{"compound": "bare bixbyite Y2O3(111)", "system": "ligand transfer O* + BF3 → O-BF2* + F*, which hands F to a top Y atom (originally bonded to 5 O), 1.94 nm² cell", "method": "r2SCAN+rVV10", "interatomic F-Y distance in the activated complex (bond made by the reaction) [Å]": 3.30, "interatomic B-O distance in the activated complex (bond made by the reaction) [Å]": 1.36, "r(B-F) at the TS, bond broken [Å]": 2.06, "lower bound on ν‡, the imaginary frequency at the saddle point [cm⁻¹]": 190}